Formula	System	Theory	Remark	Lowest principal value of the force dipole tensor at defect charge q = 0 (positive when it dilates the crystal) [eV]	Median of the three elastic dipole tensor eigenvalues for the defect with charge 0 (positive when the crystal tends to expand) [eV]	P1 in the 0 charge state (elastic dipole principal values ordered P1 ≥ P2 ≥ P3, positive for dilatation of the crystal) [eV]
4H-silicon carbide	silicon vacancy defect, in its lowest form at each charge	DFT-HSE06	the spin is unsure; not checked against measurements	3.5	5.7	6.6